Simulation summary

compound & space group & case & method & remark & surface energy σ [J/m2] \\
\hline
NiGa2 & I4/mmm & (100) surface, no spin & r²SCAN & - & 1.40 \\
tetragonal thallium indium telluride(100) surface & I4/mcm, No. 140 & - & r²SCAN & - & 0.18 \\
HfTaN3 & R-3 & (11-20) surface & r²SCAN & - & 1.78 \\
Mo3NiPt2 & Cmmm & (130) surface & r²SCAN & - & 2.70 \\
Ba3Zn2(BO3)3F(001) surface & Pnma, No. 62 & - & r²SCAN & - & 0.68 \\
ordered Cs2Mg0.5Cd2.5Te4(123) surface & I222, No. 23 & - & r2SCAN+rVV10 & - & 0.32 \\
Ba2InSb2F(001) surface & P212121, No. 19 & - & r2SCAN+rVV10 & - & 0.69 \\
GaAl7O12 & R-3 & (3-2-12) surface & r²SCAN & - & 1.92 \\
LiTaWO6(2-1-13) surface & R3, No. 146 & - & r²SCAN & - & 0.96 \\
MgTiPt2 & I4/mmm & (213) surface & r²SCAN & - & 1.62 \\
Hf2Ta4Rh7GeSb5Te(100) surface & P1, No. 1 & - & r²SCAN & may be polar & 1.58 \\
KBaSiTe3(001) surface & C2/m, No. 12 & - & r²SCAN & - & 0.19 \\
(SF6)(F2) & C2/c & (11-1) surface & r²SCAN & - & 0.02 \\
LiAg3Ta4O12(11-20) surface & R3c, No. 161 & - & r²SCAN & - & 1.43 \\
CaLaGe3(131) surface & Cmcm, No. 63 & - & r²SCAN & - & 0.58 \\
MoB4 (molybdenum tetraboride) & R-3m, No. 166 & (10-14) surface plane & LDA & - & 3.27 \\
MgIn2SnN4(112) surface & I-4, No. 82 & - & r2SCAN+rVV10 & may be polar & 2.07 \\
LaAsTe(210) surface & Pnma, No. 62 & - & r2SCAN+rVV10 & - & 0.84 \\
LaNi2Zn3 & Amm2 & (120) surface, no spin & r²SCAN & - & 1.09 \\
KSn6Ge24MoTe32(0001) surface & R3m, No. 160 & - & r2SCAN+rVV10 & - & 0.34 \\
Ag8NbP7N16(112) surface & C2, No. 5 & - & r²SCAN & may be polar & 1.47 \\
SF6 & P-3m1 & (12-31) surface & r2SCAN+rVV10 & - & 0.12 \\
CoAlO3(0001) surface & R32, No. 155 & no spin & r²SCAN & - & 1.99 \\
BeTiN2(001) surface & Pna21, No. 33 & - & r²SCAN & may be polar & 2.02 \\
YSc4O6 & Cmcm & (001) surface & r²SCAN & - & 1.37 \\
InBF4 & Pnma & (101) surface & r²SCAN & perhaps lowered by a distortion & 0.08 \\
FeRhPt4(001) surface & P2/m, No. 10 & - & r²SCAN & - & 1.25 \\
half-Heusler ZrNiGe & F-43m & (331) surface, no spin & r2SCAN+rVV10 & may be polar & 2.54 \\
Tm3Pt3Ga8(110) surface & Immm, No. 71 & - & r²SCAN & - & 1.43 \\
MnAl2Ge & P4/nmm & (001) surface & r²SCAN & - & 0.89 \\
Ca3Si2Te6 & P-31c & (10-11) surface & r²SCAN & - & 0.51 \\
Cs4Zr9N12(001) surface & P-1, No. 2 & - & r2SCAN+rVV10 & - & 0.07 \\